Calculated properties

According to DFT-PBEsol, Sn3As2Se6 (P-3) has an E_form of -0.22 eV/atom.

At the rMS-RPBEl level, Pt3AuAl8 (Pm-3m) shows an E_form of -0.83 eV/atom.

At the SevenNet-l3i5 (machine-learned potential) level, Ag8SnGe3 (P1) shows an E_form of 0.09 eV/atom.

According to optB86b-vdW, Hf3ZrN3 (R3m) (remark: doubtful: it includes the strain energy of another functional's geometry) has an E_form of -1.70 eV/atom.

According to DFT-r2SCAN, WRu2Ni (I4/mmm) has an E_form of 0.04 eV/atom.

According to DFT-PBEsol, K2PtBr4 (P4/mmm) has an E_form of -1.24 eV/atom. In the lab, K2PtBr4 (P4/mmm) shows a formation enthalpy of -915 kJ/mol (298 K).

According to optB86b-vdW, ScIr2RhB2 (Cmmm) (remark: doubtful: it includes the strain energy of another functional's geometry) has an E_form of -0.62 eV/atom.

According to vdW-DF, Ti5Cu3 (P-4m2) (remark: doubtful: it includes the strain energy of another functional's geometry) has an E_form of 0.01 eV/atom.